formula, space group, case, functional, remark, result
Ag_4 cluster adsorbed on Cu(100), -, "lowest-energy isomer identified, without surface reaction", RPBE, the same calculation in r2SCAN+rVV10 missed its lab check, "energy gain per atom on clustering of isolated adatoms (positive if clustering is favorable) 0.12 eV; binding energy of one atom to the rest of the adsorbed cluster, relative to an isolated adatom (positive if bound) 0.15 eV; E/atom above the bulk metal 0.00 eV; mean adsorption energy per atom relative to free atoms (positive = exothermic) 2.01 eV; E_frag (2 + 2 atoms, fragments adsorbed) 0.19 eV"
non-crystalline InGaZnO4, -, "O atom (bonded to 1 In, 1 Ga and 2 Zn; 2.87 Å from the defect) at an O vacancy (charge 0; the missing O was bonded to 1 In, 1 Ga and 2 Zn; nearest metals Ga at 1.5 Å, Zn at 1.7 Å, In at 2.3 Å, Zn at 2.6 Å and Zn at 3.3 Å)", HSE06 on r²SCAN geometries, such values missed their lab check; a learned potential made the glass, ¹⁷O quadrupole coupling C_Q (eQV_zz/h) 1.14 MHz
chlorine at the symmetric [1-10] tilt boundary Σ3 (112) of fcc rhodium, -, "solute in place of Rh, solute density per area 5.65 nm⁻²", DFT (r2SCAN), -, shortest chlorine-rhodium distance 2.39 Å; closest Cl-Cl approach 2.69 Å; net atomic charge of the Cl solute from Bader analysis -0.40 e; extra boundary-normal displacement of the grains compared with the clean boundary (positive = expansion) 0.18 Å
the reaction 40/13 Al3Ta(s) + TaCp(CO)4(g) → 4/3 Al2O3(s) + 1.641 Al4C3(s) + 53/13 TaC(s) + 5/2 H2(g), -, -, r²SCAN+rVV10//rev-vdW-DF2, "this method missed its lab check, putting depositions too far uphill", ΔEel for the reaction -20.83 eV; reaction free energy at 200 °C with each gas at 1 bar -21.21 eV; reaction free energy at 300 °C with each gas at 1 bar -21.14 eV; reaction free energy at 400 °C with each gas at 1 bar -21.07 eV
otherwise H-terminated Si(110), -, "band of the Si-H stretch of SiH bonded to three Si (one mode per cell) at the reacting site after the step Si2H5* → SiH* + SiH4(g) (at two bonded surface atoms (Si-Si2H5 and Si-H)), simulation cell of 1.3 nm²", rev-vdW-DF2, the product may have lower forms, harmonic frequency ω 2112 cm⁻¹
Ni(dmap)2 adsorbed on Ni(111), -, dmap: 1-dimethylamino-2-propoxide, r²SCAN+rVV10//rev-vdW-DF2, the same calculation in rev-vdW-DF2 missed its lab check, "adsorption energy, with more negative values meaning stronger binding -2.98 eV; reaction energy of formation from solid nickel and the gases CH4, H2O, NH3 and H2 7.85 eV"
amorphous HfO2 surface bearing 6.7 OH groups per nm², -, "reaction C4H10O3P* + H2O → BuPO3H2 + OH* at a full inhibitor layer of butylphosphonic acid (bound by BuPO3H2 + OH* → PC4H10O3* + H2O; 3.3 per nm²), 1.19 nm² supercell, gas pressure 10 Pa", transition-state theory on rev-vdW-DF2//r²SCAN+rVV10, r2SCAN+rVV10 missed its lab check on layers' densities and losses; one patch of a glass that a learned potential made; the saddle may be that of another motion, "log kb (base 10, backward reaction, s⁻¹) at 250 °C 11.7; log10 of the reaction probability per surface collision at 250 °C -14.0"
fifth transition state in the aqueous oxidation of the Si-Sn bond of SiF3-SnH3 (a cluster model of SiGeSn) by HO2⁻, -, "3 further explicit waters, etchant at 1 mol/L, multistep oxidation; at this point: H transfer", ωB97M-V/SMD//B3LYP-D4, -, IAO net charge q(Si) of the central atom 2.02 e; q_IAO(leaving Sn) -0.18 e
clean (110) facet of W, -, "reaction AlEt3 → C6H14Al* + H* (by C-H scission; AlEt3 = triethylaluminium) at a full inhibitor layer of (dimethylamino)trimethylsilane (bound by SiMe3(NMe2) → SiC5H14N* + ½ H2; 2.0 per nm²), supercell area of 1.48 nm²", r²SCAN+rVV10, -, reacting C···H separation at the transition state 1.64 Å; reacting H···W separation at the transition state 1.84 Å; reacting C···W separation at the transition state 2.28 Å
amorphous oxide of In and Zn in the atomic ratio 1:5, -, "Zn atom (with a share of the trapped electrons; neighbours O at 1.91, 2.02 and 2.07 Å; nearest metal Zn at 2.58 Å; 1.79 Å from the defect) at an O vacancy (charge 0; the missing O was bonded to 1 In and 3 Zn; nearest metals Zn at 1.7 Å, Zn at 1.8 Å, Zn at 2.1 Å, In at 2.2 Å and Zn at 2.9 Å)", HSE06 on r²SCAN geometries, such values missed their lab check; a learned potential made the glass; it may ionize in a larger cell, ⁶⁷Zn C_Q -17.4 MHz; asymmetry parameter η of the electric field gradient tensor 0.56
Al7BN8, #8, "In substitutional on Al, ordered-alloy cell, site 4b, N coordination number 4, mean interatomic distance to these N atoms 1.90 Å", DFT (r2SCAN), -, "unpaired electron number in the q = +2 state 0.0; unpaired electron number in the q = 0 state 0.0; unpaired electron number in the q = -1 state 1; unpaired electron number in the q = -2 state 0.0; local magnetic moment on the In atom in charge state -1, within its PAW sphere 0.07 μ_B"
amorphous In-Ga-Zn-O (In:Ga:Zn = 2:1:3), -, "In atom (bonded to 6 O; 3.63 Å from the defect) at an O vacancy holding two H (charge +2; as one H on metal and a hydroxyl; the missing O was bonded to 1 In and 2 Zn; nearest metals Zn at 1.9 Å, In at 2.2 Å, Zn at 2.4 Å, In at 3.1 Å and Zn at 3.6 Å)", DFT (r2SCAN), "such values missed their lab check, which had only other elements; a learned potential made the glass", QCC C_Q for In-115 -165 MHz; asymmetry parameter η of the electric field gradient tensor 0.43